First-principles data

HSE06 hybrid DFT gives ordered In0.5Ga0.5N (space group I-42d) an average volume per atom of 13 Å³ per atom.
r2SCAN meta-GGA gives PuCu4Al (space group Cmmm) an average volume per atom of 15 Å³ per atom.
r2SCAN+U predicts that Tl2MoF5 (space group C2/c) has an average volume per atom of 18 Å³ per atom.
r2SCAN meta-GGA predicts that HoNiGe (space group Pnma) has an average volume per atom of 17 Å³ per atom.
r2SCAN meta-GGA predicts that Fe7Co4Ga (space group P-1) has an average volume per atom of 12 Å³ per atom.
r2SCAN+rVV10 predicts that Ti5In2Sb (space group I4/mmm) has an average volume per atom of 18 Å³ per atom.
r2SCAN meta-GGA predicts that ordered CuGaTe1.5S0.5 (space group C2) has an average volume per atom of 25 Å³ per atom.
r2SCAN meta-GGA predicts that Zr3SiO (space group Cmcm) has an average volume per atom of 16 Å³ per atom.
r2SCAN+rVV10 gives Sr4CaCl10 (space group Immm) an average volume per atom of 27 Å³ per atom.
r2SCAN meta-GGA gives Sc2Fe (space group I4/mcm) (no spin) an average volume per atom of 18 Å³ per atom.
r2SCAN+rVV10 gives β-indium monoselenide an average volume per atom of 30 Å³ per atom.
HSE06 hybrid DFT predicts that Mg2RuO4 (space group P4122) has an average volume per atom of 11 Å³ per atom.